Calculated properties

Crystal  Space group  Case  Method  Remark  Result
trigonal NaLi$_2$LaP$_2$  P$\bar{3}$m1, No. 164  Li-site Pd ($\mathrm{Pd_{Li}}$), substitution level 1/18  r2SCAN  doubtful: the result may have an error that comes from the set-up or the analysis  mean distance between the dopant and its 7 nearest neighbours 2.753 Å
orthorhombic Bi$_2$OSF$_2$  Pmc2$_1$, No. 26  Bi-site Ti ($\mathrm{Ti_{Bi}}$) (7-fold site), substitution level 1/8  r2SCAN+D3(BJ)  -  mean distance between the dopant and its 7 nearest neighbours 2.221 Å; volumetric strain based on volume per atom -1.695 %
La3Y2ScO9  Cm  Ti substituting for Y (site 2 of 2), 1 in 4  PBEsol  doubtful: the result may have an error that comes from the set-up or the analysis  mean distance between the dopant and its 7 nearest neighbours 2.365 Å
MnCrF5  C2/c  Al substituting for Mn, 1 in 4  r2SCAN  doubtful: the result may have an error that comes from the set-up or the analysis  mean distance between the dopant and its 7 nearest neighbours 2.114 Å